First-principles data

the reaction CH2C(C)CH* + O* → CH2C(C)C* + OH* on Ru(10-15); RPBE//rev-vdW-DF2; activation energy relative to the separately adsorbed reactants: 1.76 eV
reaction of adsorbed cyclo[CCHCHCHCHCH] with adsorbed O to adsorbed cyclo[CCCHCHCHCH] and OH on Ir(211); rev-vdW-DF2 (remark: this method missed its lab check); activation energy relative to the separately adsorbed reactants: 1.60 eV